We ran DFT (r2SCAN) on a random alloy of Sr0.629Ba0.371O2 (I4/mmm, no. 139) and found that its mixing energy is 9.9 meV/atom, its interaction parameter is 0.128 eV per shared site, its density is 5.01 g/cm³ and its volume above Vegard's law is 2.5 %.

We ran r2SCAN+U on a random alloy of V0.25Ru0.75O2 (P4_2/mnm, no. 136) and found that its mixing energy is 14.4 meV/atom, its interaction parameter is 0.230 eV per shared site, its density is 6.43 g/cm³ and its volume above Vegard's law is 0.4 %.

When a random alloy of AgAl0.233Sc0.767O2 (R-3m) is calculated with DFT (r2SCAN), the mixing energy is 24.6 meV/atom, the interaction parameter is 0.550 eV per shared site, the density is 5.73 g/cm³ and the volume above Vegard's law is -0.1 %.

When a random alloy of Zn(Ga0.25Rh0.75)2O4 (Fd-3m, no. 227) is calculated with DFT (r2SCAN), the mixing energy is -7.6 meV/atom, the interaction parameter is -0.142 eV per shared site, the density is 6.96 g/cm³ and the volume above Vegard's law is 0.0 %.

We ran DFT (r2SCAN) on a random alloy of Ta5Ge0.75Ga2.25 (I4/mcm) and found that its mixing energy is -6.8 meV/atom, its interaction parameter is -0.097 eV per shared site, its density is 13.99 g/cm³ and its volume above Vegard's law is 0.0 %.

When a random alloy of V0.233Ta0.767B (Cmcm, no. 63) is calculated with DFT (r2SCAN), the mixing energy is 33.8 meV/atom, the interaction parameter is 0.378 eV per shared site, the density is 12.45 g/cm³ and the volume above Vegard's law is 0.9 %.

When a random alloy of Ni1.833Zn1.167V2O8 (Cmce, no. 64) is calculated with r2SCAN+U, the mixing energy is 0.4 meV/atom, the interaction parameter is 0.008 eV per shared site, the density is 4.88 g/cm³ and the volume above Vegard's law is 0.0 %.

When a random alloy of Y0.5La0.5B6 (Pm-3m, no. 221) is calculated with DFT (r2SCAN), the mixing energy is 1.5 meV/atom, the interaction parameter is 0.043 eV per shared site, the density is 4.24 g/cm³ and the volume above Vegard's law is 0.0 %.

When a random alloy of AgIn(Te0.25S0.75)2 (I-42d, no. 122) is calculated with r2SCAN+rVV10, the mixing energy is 17.2 meV/atom, the interaction parameter is 0.184 eV per shared site, the density is 5.30 g/cm³ and the volume above Vegard's law is -0.6 %.

When a random alloy of GaTeS (S content 63.6%) (P6_3/mmc, no. 194) is calculated with r2SCAN+rVV10, the mixing energy is 32.7 meV/atom, the interaction parameter is 0.283 eV per shared site, the density is 4.50 g/cm³ and the volume above Vegard's law is 2.5 %.

We ran DFT (r2SCAN) on a random alloy of ZrFeSi0.25P0.75 (Pnma, no. 62) and found that its mixing energy is -4.6 meV/atom, its interaction parameter is -0.073 eV per shared site, its net spin moment is 0.00 μB/atom, its density is 6.65 g/cm³ and its volume above Vegard's law is 0.0 %.

When a random alloy of Zr0.733Y0.267Si (Cmcm) is calculated with DFT (r2SCAN), the mixing energy is 41.3 meV/atom, the interaction parameter is 0.423 eV per shared site, the density is 5.30 g/cm³ and the volume above Vegard's law is -0.4 %.